Relaxed structures from a DFT study of Mn at the coincidence interface of Ir(111) with N-terminated TiN(111)

They can include metastable forms and reference structures, such as a clean host or a free molecule. Learned potentials proposed many of the starting structures, and made any amorphous part.

A periodic cell (Ir92MnN52Ti39, net moment 3.3 μB), relaxed in r2SCAN with the first 42 atoms held:
184
Lattice="10.8748 0 0 -5.4374 9.4178 0 0.0246 1.0838 21.7513" pbc="T T T"
Ti 7.55 0.943 17.796
Ti -0.409 1.743 17.827
Ti 2.505 2.425 17.762
Ti 5.468 3.04 17.786
Ti 0.479 4.67 17.812
Ti 3.389 5.272 17.8
Ti 1.255 7.512 17.805
Ti 4.16 8.182 17.803
Ti -3.866 8.955 17.81
Ti -0.899 9.644 17.826
Ti 8.428 3.881 17.874
Ti 6.262 5.952 17.871
Ti -1.74 6.808 17.893
N 5.825 1.366 18.747
N 0.884 2.955 18.691
N 3.794 3.553 18.684
N -2.586 10.158 18.69
N 8.801 2.199 18.814
N 6.695 4.219 18.769
N -1.159 5.136 18.775
N 1.765 5.807 18.752
N 4.616 6.474 18.802
N -3.465 7.292 18.777
N -0.461 7.974 18.8
N 5.375 9.483 18.754
N 2.506 8.688 18.97
Ir 9.23 3.09 20.644
Ir 5.172 5.687 20.643
Ir -1.414 7.909 20.645
Ir 1.109 3.146 20.675
Ir 3.842 3.274 20.67
Ir 6.533 3.368 20.664
Ir -0.319 5.431 20.665
Ir 2.393 5.567 20.666
Ir 1.184 7.924 20.712
Ir 3.858 7.929 20.713
Ir 6.763 7.881 20.669
Ir 2.51 10.25 20.707
Ir 5.287 10.157 20.667
Ir -2.848 10.258 20.674
Ir -0.138 10.369 20.663
Ir 7.953 5.562 20.823
Ir -0.235 1.308 1.113
Ir 2.488 1.338 1.102
Ir 7.887 1.317 1.107
Ir 5.182 1.366 1.11
Ir -1.605 3.644 1.15
Ir 1.106 3.659 1.111
Ir 3.821 3.703 1.113
Ir 6.523 3.718 1.147
Ir -0.203 6.024 1.112
Ir 2.482 6.026 1.139
Ir 5.216 6.073 1.108
Ir -4.263 8.397 1.111
Ir -1.562 8.41 1.118
Ir 1.121 8.405 1.138
Ir 3.864 8.392 1.134
Ir -2.9 6.061 1.157
Ir 6.56 0.546 3.321
Ir 9.278 0.541 3.327
Ir 1.119 0.554 3.329
Ir 3.832 0.557 3.342
Ir -0.246 2.898 3.33
Ir 2.471 2.905 3.341
Ir 5.204 2.896 3.344
Ir 7.917 2.891 3.34
Ir 1.132 5.258 3.334
Ir 3.853 5.268 3.335
Ir 6.569 5.251 3.339
Ir 2.494 7.612 3.328
Ir 5.215 7.615 3.319
Ir -1.59 5.247 3.366
Ir -2.953 7.612 3.357
Ir -0.222 7.617 3.353
Ir 2.492 4.48 5.548
Ir 5.219 4.469 5.538
Ir -1.589 6.824 5.548
Ir 1.123 2.121 5.568
Ir 3.827 2.117 5.554
Ir 6.544 2.111 5.566
Ir 9.276 2.11 5.563
Ir -0.221 4.473 5.559
Ir 7.932 4.458 5.574
Ir 1.132 6.831 5.566
Ir 3.853 6.82 5.568
Ir 6.568 6.814 5.56
Ir -2.968 9.181 5.56
Ir -0.254 9.185 5.562
Ir 2.478 9.181 5.563
Ir 5.194 9.177 5.557
Ir 3.86 3.695 7.728
Ir -0.26 1.337 7.778
Ir 7.896 1.308 7.777
Ir 2.439 1.356 7.792
Ir 5.128 1.359 7.791
Ir 6.557 3.641 7.794
Ir -1.558 3.657 7.782
Ir 1.184 3.732 7.782
Ir -2.938 6.003 7.772
Ir 5.216 5.963 7.782
Ir -0.218 6.065 7.774
Ir 2.525 6.063 7.792
Ir -4.358 8.371 7.774
Ir -1.646 8.398 7.779
Ir 1.103 8.429 7.776
Ir 3.85 8.395 7.775
Ir 3.587 0.54 9.949
Ir 6.371 0.717 9.938
Ir 8.132 2.705 9.943
Ir -0.012 2.919 9.936
Ir 6.69 5.061 9.937
Ir -1.501 5.211 9.935
Ir 1.212 5.414 9.931
Ir 5.086 7.34 9.946
Ir -3.057 7.519 9.939
Ir -0.292 7.705 9.933
Ir 2.488 7.877 9.934
Mn 2.811 3.154 10.023
Ir -4.631 9.811 9.952
N 3.734 3.615 11.745
N 5.915 1.417 11.769
N 8.76 2.166 11.768
N 0.824 2.901 11.784
N 6.671 4.405 11.811
N 1.654 5.754 11.844
N 4.629 6.57 11.751
N 2.561 8.681 11.763
N 5.448 9.466 11.761
N 2.99 0.719 11.851
N -1.29 5.09 11.909
N -3.309 7.282 11.9
N -0.378 7.934 11.904
Ti 4.965 4.866 12.648
Ti 1.282 1.194 12.741
Ti 4.256 1.948 12.656
Ti 7.111 2.697 12.721
Ti 2.93 6.997 12.724
Ti -0.856 3.361 12.755
Ti 2.085 4.071 12.756
Ti 7.917 5.588 12.815
Ti 0.009 6.238 12.799
Ti 5.857 7.774 12.763
Ti -2.028 8.455 12.795
Ti 0.903 9.167 12.767
Ti 3.777 9.917 12.786
N 7.538 0.959 14.078
N -0.421 1.706 14.075
N 2.509 2.418 14.081
N 5.445 3.132 14.061
N 8.361 3.864 14.11
N 0.414 4.588 14.118
N 3.369 5.316 14.064
N 6.273 6.045 14.109
N 1.276 7.483 14.108
N 4.196 8.216 14.073
N -3.764 8.945 14.109
N -0.819 9.659 14.103
N -1.673 6.767 14.15
Ti 3.791 3.624 15.237
Ti 5.871 1.403 15.269
Ti 8.75 2.163 15.296
Ti 0.805 2.907 15.269
Ti 6.689 4.338 15.3
Ti -1.259 5.079 15.328
Ti 1.72 5.81 15.294
Ti 4.62 6.543 15.279
Ti -3.359 7.263 15.326
Ti -0.388 7.951 15.324
Ti 2.535 8.683 15.293
Ti 5.409 9.449 15.289
Ti -2.505 10.15 15.266
N 1.245 1.217 16.45
N 4.187 1.92 16.438
N 2.112 4.11 16.441
N 7.115 2.639 16.486
N -0.838 3.388 16.486
N 5.027 4.82 16.466
N 7.941 5.554 16.524
N 0.02 6.289 16.498
N 2.937 7.006 16.501
N 5.837 7.735 16.492
N -2.095 8.451 16.486
N 0.848 9.17 16.502
N 3.759 9.901 16.506

A slab (Ir93MnN52Ti39, net moment 3.3 μB), relaxed in r2SCAN with the first 42 atoms held:
185
Lattice="10.8748 0 0 -5.4374 9.4178 0 0 0 32.82" pbc="T T F"
Ti 7.55 0.943 12.436
Ti 2.505 2.425 12.401
Ti 5.468 3.04 12.425
Ti 3.389 5.272 12.439
Ti 1.255 7.512 12.445
Ti 4.16 8.182 12.442
Ti -3.866 8.955 12.449
Ti 4.538 0.226 12.466
Ti -0.409 1.743 12.467
Ti 8.428 3.881 12.514
Ti 0.479 4.67 12.451
Ti 6.262 5.952 12.511
Ti -1.74 6.808 12.533
N 2.851 0.74 13.329
N 0.884 2.955 13.33
N 3.794 3.553 13.324
N 10.812 0.065 13.394
N 5.825 1.366 13.387
N 6.695 4.219 13.409
N -1.159 5.136 13.415
N 1.765 5.807 13.392
N 4.616 6.474 13.442
N -3.465 7.292 13.416
N -0.461 7.974 13.44
N 8.801 2.199 13.454
N 2.506 8.688 13.609
Ir -0.15 0.739 15.307
Ir 2.589 0.84 15.314
Ir 7.947 0.832 15.347
Ir 5.299 0.951 15.302
Ir -1.645 3.09 15.284
Ir 1.109 3.146 15.314
Ir 3.842 3.274 15.309
Ir 6.533 3.368 15.304
Ir -0.319 5.431 15.304
Ir 2.393 5.567 15.305
Ir 5.172 5.687 15.282
Ir -4.112 7.881 15.308
Ir -1.414 7.909 15.284
Ir 1.184 7.924 15.351
Ir 3.858 7.929 15.352
Ir -2.922 5.562 15.462
N 2.925 0.716 6.504
N 5.857 1.442 6.509
N 8.781 2.174 6.516
N 0.832 2.898 6.504
N 3.768 3.619 6.5
N 6.697 4.344 6.516
N -1.258 5.071 6.519
N 1.672 5.795 6.51
N 4.605 6.518 6.514
N -3.347 7.238 6.519
N -0.422 7.961 6.517
N 2.509 8.69 6.511
N 5.435 9.414 6.511
Ti 1.254 1.207 7.239
Ti 4.18 1.926 7.234
Ti 2.093 4.101 7.235
Ti 5.021 4.828 7.249
Ti 2.932 7 7.25
Ti 9.198 0.483 7.252
Ti 7.104 2.654 7.256
Ti -0.841 3.379 7.255
Ti -2.928 5.551 7.267
Ti 0.001 6.269 7.261
Ti 5.859 7.729 7.258
Ti -2.091 8.445 7.256
Ti 0.835 9.168 7.251
N 4.594 0.233 8.787
N 7.529 0.961 8.792
N -0.419 1.693 8.786
N 2.508 2.411 8.777
N 5.445 3.137 8.788
N 8.367 3.868 8.807
N 0.41 4.591 8.793
N 3.35 5.306 8.782
N 6.281 6.03 8.807
N -1.681 6.755 8.811
N 1.252 7.483 8.793
N 4.182 8.206 8.792
N -3.766 8.923 8.794
Ti 10.839 0.026 9.909
Ti 2.919 0.706 9.874
Ti 5.849 1.399 9.902
Ti 8.75 2.167 9.926
Ti 0.819 2.911 9.877
Ti 3.782 3.62 9.864
Ti 6.695 4.333 9.918
Ti -1.253 5.077 9.928
Ti 1.712 5.805 9.905
Ti 4.616 6.544 9.922
Ti -3.357 7.245 9.926
Ti -0.401 7.939 9.931
Ti 2.511 8.686 9.913
N 9.194 0.479 11.139
N 1.239 1.211 11.084
N 4.182 1.914 11.078
N 7.116 2.635 11.124
N -0.839 3.384 11.118
N 2.102 4.109 11.08
N 5.027 4.821 11.108
N 0.013 6.288 11.13
N 2.932 7.006 11.136
N 5.837 7.729 11.127
N -2.101 8.445 11.119
N 0.84 9.166 11.138
N -2.929 5.551 11.159
Ir 1.195 0.067 17.504
Ir 3.901 0.079 17.517
Ir 6.59 0.082 17.529
Ir 9.326 0.065 17.528
Ir -0.204 2.394 17.506
Ir 2.516 2.422 17.496
Ir 7.92 2.41 17.5
Ir 5.214 2.456 17.503
Ir -1.571 4.728 17.543
Ir 1.135 4.744 17.504
Ir 3.849 4.791 17.507
Ir 6.552 4.806 17.538
Ir -2.877 7.148 17.547
Ir -0.175 7.113 17.514
Ir 2.509 7.118 17.532
Ir 5.238 7.162 17.5
Ir 1.155 1.635 19.726
Ir 3.873 1.645 19.739
Ir 6.591 1.645 19.718
Ir 9.309 1.632 19.726
Ir -0.211 3.986 19.729
Ir 2.511 3.987 19.734
Ir 5.235 3.996 19.743
Ir 7.949 3.989 19.733
Ir -1.567 6.343 19.749
Ir 1.158 6.338 19.731
Ir 6.589 6.346 19.732
Ir 3.872 6.351 19.733
Ir -2.919 8.693 19.741
Ir -0.189 8.707 19.743
Ir 2.519 8.699 19.723
Ir 5.24 8.7 19.715
Ir 1.167 3.206 21.948
Ir -0.208 0.85 21.954
Ir 2.513 0.861 21.962
Ir 5.241 0.853 21.96
Ir 7.952 0.85 21.958
Ir -1.57 3.205 21.96
Ir 3.875 3.202 21.964
Ir 6.576 3.214 21.952
Ir -0.198 5.549 21.962
Ir -2.925 5.56 21.965
Ir 2.516 5.567 21.959
Ir 5.233 5.562 21.966
Ir -4.279 7.918 21.95
Ir -1.564 7.91 21.979
Ir 1.166 7.917 21.965
Ir 3.879 7.902 21.953
Ir 1.141 0.064 24.147
Ir 3.888 0.074 24.146
Ir 1.177 4.782 24.148
Ir -2.928 7.129 24.142
Ir -0.188 7.135 24.144
Ir 6.601 0.073 24.152
Ir 9.315 0.057 24.173
Ir -0.228 2.409 24.167
Ir 2.531 2.433 24.161
Ir 7.939 2.43 24.176
Ir 5.229 2.47 24.211
Ir -1.575 4.766 24.153
Ir 3.876 4.779 24.202
Ir 6.537 4.77 24.212
Ir 2.554 7.105 24.206
Ir 5.204 7.09 24.205
Ir 1.162 1.598 26.323
Ir 3.846 1.613 26.308
Ir 6.614 1.613 26.305
Ir 2.386 3.916 26.297
Ir -0.235 4.016 26.323
Ir 7.955 3.994 26.303
Ir -1.539 6.346 26.326
Ir 1.121 6.333 26.306
Ir 6.715 6.418 26.296
Ir -2.909 8.718 26.328
Ir -0.178 8.713 26.325
Ir 2.506 8.728 26.305
Ir 5.239 8.703 26.302
Mn 9.313 1.637 26.565

A slab (Ir93MnN52Ti39, net moment 3.3 μB), relaxed in r2SCAN with the first 42 atoms held:
185
Lattice="10.8748 0 0 -5.4374 9.4178 0 0 0 32.82" pbc="T T F"
Ti 7.55 0.943 12.436
Ti 2.505 2.425 12.401
Ti 5.468 3.04 12.425
Ti 3.389 5.272 12.439
Ti 1.255 7.512 12.445
Ti 4.16 8.182 12.442
Ti -3.866 8.955 12.449
Ti 4.538 0.226 12.466
Ti -0.409 1.743 12.467
Ti 8.428 3.881 12.514
Ti 0.479 4.67 12.451
Ti 6.262 5.952 12.511
Ti -1.74 6.808 12.533
N 2.851 0.74 13.329
N 0.884 2.955 13.33
N 3.794 3.553 13.324
N 10.812 0.065 13.394
N 5.825 1.366 13.387
N 6.695 4.219 13.409
N -1.159 5.136 13.415
N 1.765 5.807 13.392
N 4.616 6.474 13.442
N -3.465 7.292 13.416
N -0.461 7.974 13.44
N 8.801 2.199 13.454
N 2.506 8.688 13.609
Ir -0.15 0.739 15.307
Ir 2.589 0.84 15.314
Ir 7.947 0.832 15.347
Ir 5.299 0.951 15.302
Ir -1.645 3.09 15.284
Ir 1.109 3.146 15.314
Ir 3.842 3.274 15.309
Ir 6.533 3.368 15.304
Ir -0.319 5.431 15.304
Ir 2.393 5.567 15.305
Ir 5.172 5.687 15.282
Ir -4.112 7.881 15.308
Ir -1.414 7.909 15.284
Ir 1.184 7.924 15.351
Ir 3.858 7.929 15.352
Ir -2.922 5.562 15.462
N 2.926 0.715 6.504
N 5.858 1.442 6.509
N 8.781 2.173 6.516
N 0.832 2.897 6.504
N 3.768 3.619 6.501
N 6.697 4.344 6.516
N -1.257 5.071 6.519
N 1.672 5.795 6.51
N 4.606 6.517 6.514
N -3.347 7.237 6.519
N -0.421 7.96 6.517
N 2.51 8.689 6.512
N 5.435 9.413 6.512
Ti 1.254 1.207 7.239
Ti 4.181 1.926 7.234
Ti 2.093 4.101 7.236
Ti 5.022 4.828 7.249
Ti 2.932 6.999 7.25
Ti 9.199 0.482 7.252
Ti 7.105 2.653 7.256
Ti -0.84 3.378 7.256
Ti -2.928 5.551 7.268
Ti 0.002 6.269 7.261
Ti 5.86 7.728 7.259
Ti -2.09 8.445 7.256
Ti 0.835 9.167 7.251
N 4.595 0.233 8.787
N 7.53 0.961 8.792
N -0.419 1.693 8.787
N 2.508 2.41 8.778
N 5.445 3.137 8.788
N 8.367 3.868 8.808
N 0.411 4.591 8.793
N 3.35 5.306 8.782
N 6.281 6.029 8.807
N -1.681 6.755 8.812
N 1.252 7.483 8.794
N 4.182 8.206 8.792
N -3.766 8.923 8.794
Ti 10.839 0.026 9.909
Ti 2.919 0.706 9.874
Ti 5.849 1.399 9.902
Ti 8.751 2.166 9.926
Ti 0.819 2.911 9.878
Ti 3.782 3.62 9.865
Ti 6.695 4.333 9.918
Ti -1.253 5.076 9.927
Ti 1.712 5.804 9.905
Ti 4.617 6.544 9.922
Ti -3.357 7.244 9.927
Ti -0.401 7.938 9.931
Ti 2.511 8.685 9.914
N 9.194 0.479 11.139
N 1.24 1.211 11.084
N 4.182 1.914 11.078
N 7.115 2.634 11.124
N -0.839 3.385 11.118
N 2.102 4.109 11.08
N 5.027 4.821 11.108
N 0.013 6.288 11.13
N 2.932 7.006 11.136
N 5.837 7.729 11.127
N -2.101 8.445 11.119
N 0.84 9.165 11.138
N -2.929 5.551 11.16
Ir 1.196 0.066 17.503
Ir 3.902 0.079 17.517
Ir 6.589 0.082 17.528
Ir 9.326 0.064 17.527
Ir -0.204 2.393 17.505
Ir 2.517 2.42 17.495
Ir 7.919 2.409 17.499
Ir 5.213 2.455 17.502
Ir -1.57 4.727 17.543
Ir 1.136 4.745 17.504
Ir 3.849 4.791 17.512
Ir 6.553 4.806 17.539
Ir -2.876 7.148 17.546
Ir -0.174 7.113 17.513
Ir 2.508 7.117 17.532
Ir 5.238 7.162 17.502
Ir 1.155 1.637 19.725
Ir 3.873 1.643 19.736
Ir 6.592 1.645 19.716
Ir 9.309 1.632 19.724
Ir -0.209 3.985 19.729
Ir 2.51 3.987 19.738
Ir 5.237 3.996 19.745
Ir 7.949 3.987 19.733
Ir -1.568 6.339 19.749
Ir 1.158 6.337 19.734
Ir 6.59 6.345 19.733
Ir 3.873 6.351 19.737
Ir -2.919 8.693 19.739
Ir -0.192 8.705 19.74
Ir 2.519 8.699 19.721
Ir 5.239 8.701 19.715
Ir -4.275 7.921 21.945
Ir 5.241 0.849 21.955
Ir -0.207 0.852 21.953
Ir 2.514 0.858 21.959
Ir 7.956 0.853 21.955
Ir -1.567 3.201 21.96
Ir 1.165 3.202 21.958
Ir 3.875 3.192 21.963
Ir 6.579 3.21 21.954
Ir -0.199 5.547 21.965
Ir -2.922 5.558 21.965
Ir 2.513 5.565 21.968
Ir 5.237 5.559 21.976
Ir -1.564 7.911 21.971
Ir 1.159 7.923 21.953
Ir 3.879 7.91 21.958
Ir 1.171 4.779 24.149
Ir -2.922 7.129 24.143
Ir -0.189 7.137 24.147
Ir 1.136 0.068 24.152
Ir 3.892 0.064 24.151
Ir 6.611 0.075 24.164
Ir 9.315 0.082 24.196
Ir -0.233 2.403 24.197
Ir 2.536 2.431 24.167
Ir 7.954 2.418 24.183
Ir 5.233 2.457 24.193
Ir -1.575 4.759 24.162
Ir 3.887 4.769 24.207
Ir 6.552 4.764 24.198
Ir 2.539 7.119 24.166
Ir 5.218 7.098 24.177
Ir 1.189 1.606 26.309
Ir 3.852 1.6 26.309
Ir 6.611 1.673 26.291
Ir 2.407 3.942 26.298
Ir -0.217 4.031 26.306
Ir 7.923 3.961 26.295
Ir -1.554 6.34 26.332
Ir 1.141 6.331 26.323
Ir 6.684 6.41 26.306
Ir -2.919 8.706 26.335
Ir -0.172 8.714 26.331
Ir 2.536 8.696 26.301
Ir 5.214 8.684 26.306
Mn 3.886 6.266 26.477

A slab (Ir93MnN52Ti39, net moment 4.6 μB), relaxed in r2SCAN with the first 42 atoms held:
185
Lattice="10.8748 0 0 -5.4374 9.4178 0 0 0 32.82" pbc="T T F"
Ti 7.55 0.943 12.436
Ti 2.505 2.425 12.401
Ti 5.468 3.04 12.425
Ti 3.389 5.272 12.439
Ti 1.255 7.512 12.445
Ti 4.16 8.182 12.442
Ti -3.866 8.955 12.449
Ti 4.538 0.226 12.466
Ti -0.409 1.743 12.467
Ti 8.428 3.881 12.514
Ti 0.479 4.67 12.451
Ti 6.262 5.952 12.511
Ti -1.74 6.808 12.533
N 2.851 0.74 13.329
N 0.884 2.955 13.33
N 3.794 3.553 13.324
N 10.812 0.065 13.394
N 5.825 1.366 13.387
N 6.695 4.219 13.409
N -1.159 5.136 13.415
N 1.765 5.807 13.392
N 4.616 6.474 13.442
N -3.465 7.292 13.416
N -0.461 7.974 13.44
N 8.801 2.199 13.454
N 2.506 8.688 13.609
Ir -0.15 0.739 15.307
Ir 2.589 0.84 15.314
Ir 7.947 0.832 15.347
Ir 5.299 0.951 15.302
Ir -1.645 3.09 15.284
Ir 1.109 3.146 15.314
Ir 3.842 3.274 15.309
Ir 6.533 3.368 15.304
Ir -0.319 5.431 15.304
Ir 2.393 5.567 15.305
Ir 5.172 5.687 15.282
Ir -4.112 7.881 15.308
Ir -1.414 7.909 15.284
Ir 1.184 7.924 15.351
Ir 3.858 7.929 15.352
Ir -2.922 5.562 15.462
Mn 3.351 5.319 5.314
N 3.747 3.701 6.439
N 1.752 5.774 6.444
N 2.93 0.728 6.486
N 5.842 1.458 6.491
N 8.78 2.176 6.503
N 0.839 2.9 6.52
N 6.692 4.353 6.531
N -1.239 5.079 6.501
N 4.547 6.464 6.45
N -3.357 7.239 6.5
N -0.415 7.954 6.497
N 2.505 8.686 6.524
N 5.431 9.397 6.493
Ti 4.172 1.943 7.225
Ti 0.017 6.271 7.247
Ti 9.203 0.496 7.268
Ti 1.251 1.184 7.254
Ti 7.108 2.646 7.273
Ti -0.855 3.379 7.275
Ti -2.905 5.564 7.281
Ti 5.854 7.721 7.251
Ti -2.089 8.447 7.257
Ti 0.814 9.184 7.264
Ti 2.031 4.047 7.385
Ti 5.102 4.814 7.4
Ti 2.912 7.087 7.401
N 4.597 0.239 8.749
N 2.514 2.42 8.747
N 7.525 0.97 8.771
N -0.426 1.684 8.766
N 5.433 3.145 8.757
N 8.377 3.868 8.788
N 0.427 4.596 8.761
N 3.352 5.308 8.815
N 6.269 6.031 8.773
N -1.677 6.753 8.772
N 1.258 7.474 8.759
N 4.18 8.194 8.759
N -3.772 8.923 8.754
Ti 10.825 0.009 9.912
Ti 2.909 0.703 9.876
Ti 5.846 1.413 9.903
Ti 8.753 2.164 9.93
Ti 0.808 2.892 9.911
Ti 3.783 3.624 9.906
Ti -1.236 5.077 9.929
Ti 1.715 5.806 9.941
Ti -3.354 7.233 9.928
Ti -0.395 7.949 9.929
Ti 2.504 8.7 9.944
Ti 6.72 4.331 9.953
Ti 4.609 6.532 9.954
N 9.195 0.481 11.142
N 1.242 1.208 11.08
N 4.18 1.909 11.076
N 7.117 2.634 11.126
N -0.837 3.382 11.12
N 2.098 4.102 11.09
N 5.032 4.819 11.119
N 0.009 6.291 11.128
N 2.931 7.011 11.148
N 5.842 7.731 11.126
N -2.101 8.447 11.107
N 0.834 9.168 11.137
N -2.926 5.555 11.156
Ir 1.196 0.066 17.503
Ir 3.901 0.079 17.518
Ir 6.591 0.082 17.528
Ir 9.327 0.064 17.527
Ir -0.204 2.393 17.505
Ir 2.517 2.42 17.495
Ir 7.92 2.409 17.497
Ir 5.213 2.455 17.503
Ir -1.57 4.727 17.542
Ir 1.135 4.745 17.504
Ir 3.849 4.79 17.509
Ir 6.553 4.805 17.538
Ir -2.876 7.148 17.546
Ir -0.175 7.113 17.514
Ir 2.507 7.117 17.531
Ir 5.239 7.161 17.5
Ir 1.156 1.635 19.725
Ir 3.873 1.645 19.742
Ir 6.592 1.644 19.716
Ir 9.31 1.632 19.722
Ir -0.209 3.985 19.728
Ir 2.51 3.986 19.735
Ir 5.235 3.995 19.744
Ir 7.949 3.987 19.732
Ir -1.567 6.342 19.748
Ir 1.159 6.337 19.734
Ir 3.872 6.349 19.734
Ir 6.588 6.344 19.732
Ir -2.92 8.692 19.741
Ir -0.189 8.706 19.742
Ir 2.519 8.697 19.721
Ir 5.239 8.699 19.714
Ir -4.277 7.919 21.948
Ir 5.243 0.85 21.959
Ir 7.956 0.85 21.954
Ir -0.209 0.85 21.95
Ir 2.513 0.858 21.963
Ir -1.569 3.2 21.957
Ir 1.163 3.203 21.956
Ir 3.875 3.198 21.972
Ir 6.581 3.209 21.953
Ir -0.199 5.547 21.963
Ir -2.922 5.558 21.962
Ir 2.514 5.566 21.967
Ir 5.236 5.561 21.972
Ir -1.563 7.909 21.977
Ir 1.165 7.918 21.963
Ir 3.879 7.906 21.953
Ir 1.133 0.063 24.147
Ir 3.892 0.066 24.146
Ir 1.175 4.782 24.148
Ir -2.925 7.128 24.139
Ir -0.191 7.138 24.143
Ir 6.609 0.075 24.161
Ir 9.313 0.07 24.175
Ir -0.237 2.402 24.189
Ir 2.532 2.428 24.16
Ir 7.953 2.418 24.18
Ir 5.229 2.463 24.198
Ir -1.579 4.755 24.153
Ir 3.88 4.778 24.199
Ir 6.542 4.77 24.198
Ir 2.551 7.104 24.193
Ir 5.207 7.09 24.191
Ir 1.175 1.598 26.3
Ir 3.846 1.602 26.306
Ir 6.618 1.665 26.287
Ir 2.386 3.913 26.294
Ir -0.226 4.025 26.299
Ir 7.924 3.956 26.29
Ir -1.549 6.342 26.325
Ir 1.114 6.334 26.303
Ir 6.708 6.413 26.292
Ir -2.914 8.708 26.328
Ir -0.167 8.716 26.328
Ir 2.555 8.703 26.286
Ir 5.192 8.691 26.289

A slab (Ir93MnN52Ti39, net moment 4.6 μB), relaxed in r2SCAN with the first 42 atoms held:
185
Lattice="10.8748 0 0 -5.4374 9.4178 0 0 0 32.82" pbc="T T F"
Ti 7.55 0.943 12.436
Ti 2.505 2.425 12.401
Ti 5.468 3.04 12.425
Ti 3.389 5.272 12.439
Ti 1.255 7.512 12.445
Ti 4.16 8.182 12.442
Ti -3.866 8.955 12.449
Ti 4.538 0.226 12.466
Ti -0.409 1.743 12.467
Ti 8.428 3.881 12.514
Ti 0.479 4.67 12.451
Ti 6.262 5.952 12.511
Ti -1.74 6.808 12.533
N 2.851 0.74 13.329
N 0.884 2.955 13.33
N 3.794 3.553 13.324
N 10.812 0.065 13.394
N 5.825 1.366 13.387
N 6.695 4.219 13.409
N -1.159 5.136 13.415
N 1.765 5.807 13.392
N 4.616 6.474 13.442
N -3.465 7.292 13.416
N -0.461 7.974 13.44
N 8.801 2.199 13.454
N 2.506 8.688 13.609
Ir -0.15 0.739 15.307
Ir 2.589 0.84 15.314
Ir 7.947 0.832 15.347
Ir 5.299 0.951 15.302
Ir -1.645 3.09 15.284
Ir 1.109 3.146 15.314
Ir 3.842 3.274 15.309
Ir 6.533 3.368 15.304
Ir -0.319 5.431 15.304
Ir 2.393 5.567 15.305
Ir 5.172 5.687 15.282
Ir -4.112 7.881 15.308
Ir -1.414 7.909 15.284
Ir 1.184 7.924 15.351
Ir 3.858 7.929 15.352
Ir -2.922 5.562 15.462
Mn 8.363 3.869 5.324
N 10.856 0.009 6.493
N 2.923 0.716 6.493
N 5.863 1.443 6.524
N 8.762 2.253 6.45
N 0.827 2.905 6.521
N 3.785 3.625 6.485
N 6.771 4.322 6.456
N -1.316 5.017 6.455
N 1.66 5.794 6.491
N 4.61 6.509 6.495
N -3.352 7.231 6.535
N -0.427 7.942 6.498
N 2.512 8.7 6.491
Ti 9.188 0.496 7.241
Ti 5.034 4.831 7.243
Ti -0.006 6.255 7.249
Ti 2.931 7.001 7.25
Ti 1.258 1.198 7.258
Ti 4.166 1.925 7.253
Ti 2.115 4.112 7.251
Ti 5.838 7.745 7.272
Ti -2.086 8.454 7.274
Ti 0.831 9.141 7.265
Ti 7.042 2.593 7.403
Ti -0.763 3.356 7.404
Ti -2.951 5.632 7.417
N 3.352 5.304 8.744
N 4.59 0.225 8.767
N 7.536 0.97 8.758
N -0.432 1.7 8.755
N 2.519 2.411 8.759
N 5.455 3.142 8.758
N 8.368 3.87 8.84
N 0.401 4.593 8.761
N 6.283 6.021 8.774
N -1.683 6.744 8.779
N 1.248 7.483 8.755
N 4.181 8.21 8.753
N -3.774 8.933 8.774
Ti 10.834 0.039 9.909
Ti 2.919 0.705 9.883
Ti 5.843 1.384 9.929
Ti 0.844 2.912 9.914
Ti 3.799 3.616 9.874
Ti 1.713 5.798 9.9
Ti 4.618 6.549 9.919
Ti -0.413 7.931 9.932
Ti 2.502 8.688 9.913
Ti 8.756 2.174 9.959
Ti 6.707 4.33 9.96
Ti -1.257 5.076 9.965
Ti -3.372 7.258 9.959
N 9.193 0.474 11.138
N 1.241 1.211 11.085
N 4.18 1.913 11.078
N 7.112 2.629 11.134
N -0.831 3.382 11.129
N 2.107 4.111 11.078
N 5.022 4.824 11.107
N 0.018 6.29 11.129
N 2.931 7.007 11.126
N 5.83 7.731 11.126
N -2.101 8.448 11.119
N 0.841 9.16 11.138
N -2.931 5.558 11.17
Ir 1.195 0.067 17.504
Ir 3.9 0.079 17.518
Ir 6.59 0.082 17.528
Ir 9.326 0.065 17.526
Ir -0.205 2.394 17.505
Ir 2.516 2.421 17.496
Ir 7.919 2.41 17.497
Ir 5.212 2.456 17.503
Ir -1.571 4.728 17.542
Ir 1.134 4.745 17.504
Ir 3.848 4.791 17.509
Ir 6.551 4.806 17.538
Ir -2.877 7.149 17.547
Ir -0.176 7.114 17.513
Ir 2.506 7.118 17.531
Ir 5.238 7.162 17.5
Ir 1.155 1.637 19.725
Ir 3.872 1.646 19.742
Ir 6.59 1.646 19.716
Ir 9.308 1.633 19.722
Ir -0.211 3.987 19.728
Ir 2.509 3.988 19.735
Ir 5.233 3.997 19.744
Ir 7.947 3.989 19.732
Ir -1.569 6.343 19.748
Ir 1.157 6.339 19.734
Ir 6.587 6.345 19.732
Ir 3.87 6.351 19.734
Ir -2.921 8.693 19.741
Ir -0.19 8.708 19.742
Ir 2.518 8.699 19.722
Ir 5.238 8.7 19.714
Ir -4.279 7.921 21.948
Ir -0.211 0.853 21.95
Ir 2.511 0.861 21.963
Ir 5.241 0.852 21.959
Ir 7.954 0.852 21.954
Ir -1.571 3.203 21.957
Ir 1.161 3.205 21.956
Ir 3.873 3.2 21.972
Ir 6.579 3.211 21.954
Ir -0.201 5.549 21.963
Ir -2.924 5.561 21.962
Ir 2.512 5.569 21.967
Ir 5.234 5.563 21.972
Ir -1.565 7.911 21.977
Ir 1.164 7.92 21.963
Ir 3.877 7.909 21.953
Ir 1.131 0.066 24.147
Ir 3.89 0.069 24.146
Ir 1.173 4.785 24.148
Ir -2.928 7.131 24.139
Ir -0.193 7.141 24.143
Ir 6.606 0.078 24.161
Ir 9.311 0.073 24.175
Ir -0.239 2.405 24.189
Ir 2.529 2.431 24.16
Ir 7.95 2.421 24.18
Ir 5.227 2.466 24.198
Ir -1.581 4.758 24.153
Ir 3.878 4.781 24.199
Ir 6.539 4.773 24.198
Ir 2.549 7.107 24.194
Ir 5.205 7.093 24.192
Ir 1.173 1.601 26.3
Ir 3.843 1.605 26.306
Ir 6.615 1.669 26.287
Ir 2.384 3.917 26.294
Ir -0.228 4.028 26.3
Ir 7.922 3.959 26.29
Ir -1.551 6.345 26.325
Ir 1.112 6.337 26.304
Ir 6.706 6.416 26.293
Ir -2.916 8.711 26.328
Ir -0.169 8.72 26.328
Ir 2.553 8.705 26.286
Ir 5.189 8.694 26.29
